formula & system & theory & mean r(Ru–C) [Å] & shortest intermolecular carbon–hydrogen contact distance [Å] & smallest intermolecular H–H separation [Å] & smallest intermolecular C–C separation [Å] & shortest intermolecular ruthenium–carbon contact distance [Å] \\
\hline
solid-phase Ru(C$_5$H$_5$)$_2$ & molecular solid crystallizing in Pnma with 4 formula units in the primitive cell & rev-vdW-DF2 & 2.188 & 2.82 & 2.31 & 3.52 & 4.08 \\